First-principles data

crystal	space group	method	result
ordered Sr₀.₂₅Ca₀.₇₅Se	P4/mmm	r2SCAN + SOC	bandgap (r2SCAN, SOC included) 2.39 eV
VNi₇	P6̄m2	DFT-r2SCAN	net magnetic moment μ 0.2 μ_B/atom
Rb6AuBr3Cl2	C2/m	r2SCAN+rVV10	electric field gradient Vzz at Cl -0.199 ×10²¹ V/m²; EFG asymmetry parameter η at the Cl site 0.92; unsigned quadrupole coupling constant (QCC) of Cl 0.394 MHz; frequency of the uppermost Cl NQR line 0.223 MHz
ZrCr₂CP	Cmcm	DFT-r2SCAN	heat of formation -0.6 eV/atom
Ba₂IrAu	P2₁/m	DFT-r2SCAN	average interband ε₂ between 800 and 2500 nm 20
CuAgZn₆	Pmm2	DFT-r2SCAN	average partial charge on copper by Bader partitioning -0.19 e; average partial charge on silver by Bader partitioning -0.39 e; average partial charge on zinc by Bader partitioning 0.10 e
Sr₇Ir₄O₁₉	P1̄	DFT-r2SCAN	energy separation to the next valence band of the same spin 0.00 eV
AuIrS₂	P6₃/mmc	DFT-r2SCAN	mean atoms-in-molecules (AIM) basin volume for Au 26.4 Å3; mean atoms-in-molecules (AIM) basin volume for Ir 15.7 Å3; mean atoms-in-molecules (AIM) basin volume for S 17.4 Å3
GdBi3O4Br4	P4mm	r2SCAN+rVV10	largest on-site spin moment (sphere-integrated) 6.86 Bohr magnetons
Ga₄Bi	Imma	DFT-r2SCAN	closest Ga–Ga contact distance 2.67 Å; nearest-neighbour Ga–Bi distance 2.87 Å
C₅H₈N₁₀	P2₁	r2SCAN+rVV10	shear modulus 5.3 GPa; Young's modulus of elasticity 14.4 GPa; ν 0.35; ρ 1.53 g/cm3; inverse volume compressibility 14.8 GPa; universal elastic anisotropy index 2.1
K₂PtPaO₆	Fm3̄m	DFT-r2SCAN	Fermi-level density of states g(EF) in the presence of SOC 0.37 per eV per atom
BaSr₂Zn₄	Immm	DFT-r2SCAN	L* (CIELAB colour) 86; CIE 1976 a* coordinate 1; CIE 1976 b* coordinate 7; CIE 1976 a,b chroma 7
Hf₆GeBi₂	P6̄2m	DFT-r2SCAN	worst-axis resistivity scaling figure of merit ρ0 × λ 45.6 ×10⁻¹⁶ Ω m²
Ca₅GeSb₂	Pnma	r2SCAN+rVV10	a-axis hole effective mass 0.29 m0; m*h,∥c 1.1 m0; mh* along b 3.2 m0
CoTi₃V₂(PO₄)₆	P1	r2SCAN+U	shear modulus 63.9 GPa; Young's modulus of elasticity 166 GPa; ν 0.30; ρ 3.31 g/cm3; inverse volume compressibility 134 GPa; universal elastic anisotropy index 0.05
Li₂TlInF₆	R3̄	r2SCAN + SOC	SOC-induced valence-band spin splitting 0.00 meV; valence-band spin-splitting coefficient α 0.00 eV Å; spin-orbit-induced spin splitting in the conduction band 0.00 meV; linear spin-splitting coefficient of the conduction band 0.00 eV Å
ZnSnSbAs	I2₁2₁2₁	r2SCAN+rVV10	V/N 28 Å3/atom
EuAu₂Al₂	P4/nmm	DFT-r2SCAN	abs(m_spin) on Eu (SOC) 6.77 Bohr magnetons
alpha-uranium oxytetrafluoride	-	DFT-r2SCAN	nearest-neighbour U–O distance 1.76 Å; nearest-neighbour U–F distance 1.95 Å
Ra3CdGe2O8	P-3m1	DFT-r2SCAN	number of electrons in occupied 4d states per Cd atom 10; centre of gravity of the occupied Cd 4d states with respect to the top of the valence band -6.29 eV; number of electrons in occupied 4s states per Ge atom 0.5; centre of gravity of the occupied Ge 4s states with respect to the top of the valence band -6.13 eV; number of electrons in occupied 4p states per Ge atom 1.0; centre of gravity of the occupied Ge 4p states with respect to the top of the valence band -3.09 eV
SrAg2Sn2	P4/nmm	DFT-r2SCAN	mean atoms-in-molecules (AIM) basin volume for Sr 21.0 Å3; mean atoms-in-molecules (AIM) basin volume for Ag 24.7 Å3; mean atoms-in-molecules (AIM) basin volume for Sn 28.6 Å3
Ti₅S₈	C2/m	DFT-r2SCAN	mean atoms-in-molecules (AIM) basin volume for Ti 9.1 Å3; mean atoms-in-molecules (AIM) basin volume for S 23.8 Å3
InCr₅Se₈	C2/m	DFT-r2SCAN	electric field gradient Vzz at In -3.18 ×10²¹ V/m²; EFG asymmetry parameter η at the In site 0.96; unsigned quadrupole coupling constant (QCC) of In 59.5 MHz; frequency of the uppermost In NQR line 9.12 MHz